compound	system	functional	remark	core-level Hf 4f7/2 binding energy (from the vacuum level of the adsorbate-free surface, calibrated to one measured line) [eV]
clean monoclinic HfO2(001) surface	surface Hf atom (bonded to 6 O, and to Cl of the adsorbate; 1.1 Å below the adsorbate-free surface's top heavy atom) beside intact adsorbed TiCl4, surface coverage 0.95 nm⁻²	HSE06 ΔSCF on r2SCAN+rVV10 geometries	its lab check passed, but had no case like this; the surface is metastable, as it has a lower form; its calibration, in a metal, may not carry over; at best metastable, as a reacted form is lower; less sure for a transition metal in a compound	22.56